Computed values

[r2SCAN+rVV10] partially I-substituted Ge(111):H (one H per top Ge atom, 4.8 H nm⁻² exchanged for I), 1.25 nm² cell (remark: from a provisional projection): average ICOHP of the I-Ge bonds for added I coordinated to 1 Ge = -5.00 eV, mean I-Ge bond order (ICOBI) for added I bonded to 1 Ge = 0.94
[r2SCAN+rVV10] Si0.5Ge0.5(100)-(2×1), with one H on each dimer atom, after replacing 4.9 H per nm² by I, 1.23 nm² cell (remark: from a provisional projection; one random arrangement of the alloy): average ICOHP of the I-Ge bonds for added I coordinated to 1 Ge = -5.04 eV, mean I-Ge bond order (ICOBI) for added I bonded to 1 Ge = 0.94